crystal; space group; case; method; (ρλ)_c [10⁻¹⁶ Ω m²]
hexagonal close-packed Y; -; -; DFT-PBEsol; 6.139
trigonal CN2VZr2; P3m1; at the lattice parameters of HfZr2CN2; DFT-PBEsol; 18.94
hexagonal AuIn2Sn; P-6m2; at the lattice parameters of AuAg2Sn; DFT (r2SCAN); 7.524
tetragonal HfN3NbV; I4mm; at the lattice parameters of HfTiNbN3; DFT-PBEsol; 151.9
trigonal AuCu2In; P3m1; at the lattice parameters of AuAg2In; DFT-PBEsol; 12.95
tetragonal CoSc2; I4/mcm; -; DFT-PBEsol; 20.05
tr3-CaSi2; -; P = 2 GPa; DFT-PBEsol; 34.17
tetragonal C3HfTa2; I4/mmm; at the lattice parameters of Ta2NbC3; DFT-PBEsol; 8.629